RPBE//rev-vdW-DF2 predicts that MoO2F2(a) + AlH2(a) → AlH2F(a) + MoO2F(a) on a Mo(110) surface (remark: a lower path, on which other bonds change too, may exist) has an activation barrier from the separately adsorbed reactants of 0.69 eV.

DFT-r2SCAN gives orthorhombic La2Rh3Si5 (Ibam, #72) (DFT-r2SCAN optimised structure, c_0 < a_0 < b_0) a mean Fermi velocity of 3.37 ×10⁵ m/s.

scalar-relativistic Hartree-Fock predicts that an isolated system of one neutral cadmium atom and one neutral lanthanum atom (lowest state found, referenced to the free atoms) (remark: not checked against measurements) has an interaction energy (0.35 Å apart) of 9750.8 eV, an interaction energy (0.4 Å apart) of 6815.2 eV, an interaction energy (0.45 Å apart) of 4900.6 eV, an interaction energy (0.5 Å apart) of 3609.5 eV, an interaction energy (0.6 Å apart) of 2010.2 eV and an interaction energy (0.7 Å apart) of 1185.2 eV.

r2SCAN+rVV10 gives the reaction O-H* + Ru(EtCp)2 → O-Ru(EtCp)* + EtCpH (Ru(EtCp)2 = bis(ethylcyclopentadienyl)ruthenium) at a full inhibitor layer of acetic acid (bound by AcOH + OH* → C2H3O2* + H2O; 4.5 per nm²), less one molecule per cell, on hydroxylated m-ZrO2(-111) with 4.5 bridging OH/nm² (lateral cell area: 1.33 nm²) a reacting H-C distance at the transition state of 1.33 Å, a reacting Ru-O distance at the transition state of 3.13 Å, a reacting O-H distance at the transition state of 1.34 Å, a reacting Ru-C distance at the transition state (shortest of 5) of 2.18 Å and a reacting Ru-C distance at the transition state (longest of 5) of 3.23 Å.

ωB97X-D3(BJ) gives the gas-phase ligand exchange NbF5 + Al(C2H5)3 → Nb(C2H5)F4 + Al(C2H5)2F a Nb-F distance (reacting bond in the first reactant) of 1.87 Å, a Nb-F Mayer bond order (reacting bond in the first reactant) of 0.93, a Hirshfeld charge on the Nb in the first reactant of 1.16 e, a Al-C distance (reacting bond in the second reactant) of 1.96 Å, a Al-C Mayer bond order (reacting bond in the second reactant) of 1.03 and a Hirshfeld charge on the Al in the second reactant of 0.57 e.

r2SCAN molecular dynamics gives one impact of a neutral 25 eV Ar atom on chlorinated monoclinic HfO2(-111), with 2.3 terminal Cl and 6.9 bridging Cl per nm² (incidence ⊥ surface, Cl 0.48 Å off the incident axis at height 1.1 Å, Hf 1.72 Å off it at depth 0.6 Å, slab T = 0 K, depth from the top host atom (+ below, − above)) (remark: one trajectory, not a mean) a kinetic energy of the projectile (at 1.2 fs) of 25.03 eV, a kinetic energy of the projectile (at 7.1 fs) of 24.96 eV, a kinetic energy of the projectile (at 13 fs) of 23.94 eV, a kinetic energy of the projectile (at 19.3 fs) of 17.74 eV, a kinetic energy of the projectile (at 23.9 fs) of 9.22 eV and a kinetic energy of the projectile (at 29.7 fs) of 3.05 eV.

r2SCAN+rVV10 gives Br-covered RuAl(110) at a coverage of 4.0 Br atoms/nm², starting from the clean surface (lateral cell area of 1.00 nm²) (remark: from a provisional projection; r2SCAN+rVV10's magnetism here may be an artefact) a mean Br-Ru ICOHP (added Br bonded to 1 Al and 2 Ru) of -1.61 eV, a mean Br-Ru bond order ICOBI (added Br bonded to 1 Al and 2 Ru) of 0.29, a mean Br-Al ICOHP (added Br bonded to 1 Al and 2 Ru) of -3.26 eV and a mean Br-Al bond order ICOBI (added Br bonded to 1 Al and 2 Ru) of 0.44.

ωB97M-V/SMD//B3LYP-D4 with 12 explicit outer waters predicts that the aqueous [Ag(H2O)4]⁺ ion (tetrahedral configuration, multiplicity 1) has a total intrinsic atomic orbital charge on the outer waters of 0.33 e.

r2SCAN+rVV10 + harmonic transition-state theory on rescaled r2SCAN geometries and vibrations predicts that F_i diffusion in cubic platinum (Fm-3m, #225) (exposed to HF and H2 at 1 bar each, extrapolated from infinite dilution, ignoring compound formation) (remark: not checked against measurements; run without spin, though r2SCAN would give the crystal moments) has a log10 of the permeability in atoms/(m s) (100 °C) of -60.4, a log10 of the permeability in atoms/(m s) (400 °C) of -25.3 and a log10 of the permeability in atoms/(m s) (800 °C) of -9.0.

rev-vdW-DF2 gives SiCl3I adsorbed on the Ni/Si-terminated NiSi(111) surface a Cl-Si bond length within the adsorbate of 2.04 Å and a Si-I bond length within the adsorbate of 2.47 Å.

HSE06 on r2SCAN+rVV10 geometries gives Mn:Hf0.5Zr0.5O2 in the antipolar Pbca phase, 3.12 cation% Mn, with compensating V_O on 1.56% of O sites (fully relaxed Zr16Hf15MnO63 supercell, one special quasi-random structure) (remark: not checked against measurements) an energy relative to the polar Pca21 phase of -8.0 meV per formula unit.

r2SCAN+rVV10 predicts that NH on Se's site in free-standing monolayer 2H-WSe2 (remark: not checked against measurements) has a formation energy when neutral (from N2 gas, H2 gas and solid Se) of -0.33 eV.

r2SCAN on HSE06 geometries gives a rhenium interstitial defect (Re_i) in elemental silicon (charge -1, spin 1, about Td symmetry, nucleus: Si with 4 Si at 2.35 to 2.38 Å and 1 Re at 2.71 Å, 2.71 Å from the atom with the most spin, mean of 6 alike) (remark: sensitive to the k-mesh; rough, as it's sensitive to the k-mesh; the isotropic part lacks core polarization) an isotropic ²⁹Si hyperfine coupling a of 12.2 MHz and an axial ²⁹Si hyperfine coupling b (A∥ = a + 2b) of -0.52 MHz.

r2SCAN+rVV10 gives one Al atom on free-standing single-layer 1H-MoS2 with 2 S vacancies at nearest separation across the two faces, at +2% (tensile) biaxial strain (at its adsorption site) a Bader charge of Al of 0.68 e, a Hirshfeld moment of Al of 0.01 μB, a net spin moment of 1 μB, a shortest Al-S distance of 2.69 Å and a shortest Al-Mo distance of 3.13 Å.

r2SCAN+rVV10 with HSE06 band edges gives a chromium interstitial defect (Cr_i) in triclinic ordered GeSe0.75S0.25 (P-1, #2) (ordered alloy, under the most favorable growth conditions for the defect, Δμ_Cr = -1.76 eV relative to the elemental phase) (remark: a lower state may be missing; the defect may not keep this charge in a larger cell; not checked against measurements) a formation energy with Fermi level at valence band top (charge +4) of 2.43 eV.

r2SCAN+rVV10 gives tetragonal (P42/nmc) Hf0.5Zr0.5O2 with Ca on 3.12% of the cation sites and compensating vacancies on 1.56% of the O sites (stress-free, one quasi-random Zr16Hf15CaO63 cell) (remark: this method missed its lab check) a mean static permittivity (at fixed strain) of 56.0, a lowest principal static permittivity (at fixed strain) of 19.5, a middle principal static permittivity (at fixed strain) of 63.4 and a highest principal static permittivity (at fixed strain) of 84.9.